Simulation summary

rutile TiO2, Ga_Ti-Ga_Ti complex, charge -1, spin 1/2, about C2 symmetry, nucleus: O with 3 Ti at 1.94 to 2.00 Å, 2.74 Å from the atom with the most spin, mean of 4 alike | HSE06 hybrid DFT (remark: this charge is never the stable one) | isotropic hyperfine interaction with the oxygen-17 nucleus -3.09 MHz | axial component of the ¹⁷O hyperfine tensor, (A∥ − A_iso)/2 -3.41 MHz | nuclear quadrupole coupling constant of ¹⁷O 1.86 MHz | nuclear quadrupole coupling asymmetry η 0.68 | net spin within the atom's Voronoi cell 0.017 electrons | s-orbital spin population in the atom's PAW sphere 0.001 electrons
F-terminated Si(100)-(2×1) (one F per dimer atom), C atom (bonded to 3 H and N; C-N 1.44 Å; one of 6 alike) of intact adsorbed Zr(NMe2)4, coverage = 0.85/nm2 | r2SCAN on r2SCAN+rVV10 geometries (remark: at best metastable, as a reacted form is lower) | ground-state q_Bader(C) 0.37 e | final-state partial charge on C from Bader analysis, including the charge of the core hole -0.73 e | change in adsorbate Bader electron population from the ground state to the core-hole state (overestimates electron transfer) 0.10 | spread of initial-state C 1s binding-energy shifts over like sites (maximum minus minimum) 0.46 eV
a single Hf adatom on bare α-Al2O3(0001) | HSE06+D3(BJ)//r2SCAN+rVV10 (remark: the same calculation in r2SCAN+rVV10 missed its lab check on metal adatoms; the adatom is metastable, as it's lower once it enters or rearranges the surface) | adsorption energy referenced to the isolated gas-phase atom (negative if bound) -4.503 eV
SiH3SiH2 adsorbed on Si-terminated Mo3Si(110) precovered with 14.8 F per nm², 1.35 nm² cell | rev-vdW-DF2 (remark: the surface itself rearranges; the layer rearranges into a higher form than its reference, and a lower one may exist; the layer has a lower arrangement that the search missed; may include a further rebuilding of the surface) | net Bader charge of the adsorbate 0.13 e | ΔΦ (after minus before adsorption) -0.91 eV | wavenumber of the stiffest harmonic adsorbate mode 2213 cm⁻¹